First-principles data

Q: What does MACE-MPA-0 (machine-learned potential) give for Hf2VRu [P4/mmm, no. 123] (remark: not the ground state)?
A: The C44 is 52.74 GPa, the VRH Poisson's ratio is 0.306, the longitudinal wave speed cL in a polycrystal is 4.379 km s⁻¹, the vt (polycrystal) is 2.316 km s⁻¹ and the Debye temperature from elastic wave velocities is 296.3 K.

Task: estimate the r2SCAN+D3(BJ) result for NbMoSe4 [Pmma, no. 51].
Answer: cell volume per atom 21 A^3/atom

Q: What does DFT (PBEsol) give for Ba2Ru2O7 [Fd-3m, no. 227]?
A: The density of states within about 0.4 eV of the Fermi energy is 0.833 states/eV per atom.

Q: What does DFT (PBEsol) give for HgTiPt6 [P4/mmm, no. 123]?
A: The cell volume per atom is 15 A^3/atom.

Q: What does DFT (r2SCAN) give for VTiCN [R3m] (on the lattice of VHfCN)?
A: The average nearest-neighbor distance ⟨dNN⟩ is 2.164 Å and the mean distance between the titanium site and the 6 closest atoms is 2.198 Å.

Task: estimate the hybrid DFT (HSE06) result for Ba2BO3Br [P321] (remark: doubtful: the cell is unstable against strain in DFT).
Answer: C11 32.63 GPa, C12 41.53 GPa, C13 9.19 GPa, C33 26.50 GPa and C44 2.60 GPa

Task: estimate the r2SCAN-L result for Ti3NbCoAl5 [P4mm] (-3% uniaxial strain along [001]).
Answer: calculated E_gap 0.0 eV

Q: What does DFT (PBEsol) give for NbSi [F-43m, no. 216]?
A: The density of states within about 0.4 eV of the Fermi energy is 1.001 states/eV per atom and the relative energy vs. the Cmmm polymorph is 1390 meV per atom.

Task: estimate the PET-OMAD-S (machine-learned potential) result for Zn3Sb2 [R-3c, no. 167].
Answer: E_f 0.1 eV per atom
Measurements on Zn3Sb2 (phase not stated) find a formation enthalpy of -30.5 kJ/mol (298 K).

Task: estimate the PET-OMat-S (machine-learned potential) result for RuCo2PtRh2Al6 [Pmm2, no. 25].
Answer: cell volume per atom 13 A^3/atom

Task: estimate the DFT (PBEsol) result for BeHg5Te6 [P3m1, no. 156].
Answer: bulk modulus K 43 GPa

Q: What does vdW-DF-C09 give for Mo3PbO8 [Immm, no. 71]?
A: The density of states within about 0.4 eV of the Fermi energy is 0.523 states/eV per atom, the spin polarization near the Fermi level is 15.84 % and the maximum local spin moment is 0.803 μ_B.

Q: What does DFT (PBEsol) give for LaIrAl6 [P4/mmm, no. 123]?
A: The cell volume per atom is 19 A^3/atom.

Task: estimate the r2SCAN+D3(BJ) result for CH4N2O [P21212] (at 0.5 GPa).
Answer: lattice parameter b 7.260 Å, unit-cell edge length c 4.676 Å, mass per unit volume 1.604 g cm⁻³ and average nearest-neighbor distance ⟨dNN⟩ 1.072 Å

Q: What does PET-OMat-S (machine-learned potential) give for BaCu2Sn2 [P4/nmm, no. 129] (remark: without LO-TO splitting)?
A: The highest optical phonon frequency at Γ is 156 cm^-1.

Q: What does PBEsol+SOC give for Ca2In6Cd [P-3m1, no. 164]?
A: The density of states within about 0.2 eV of the Fermi energy is 0.391 states/eV per atom.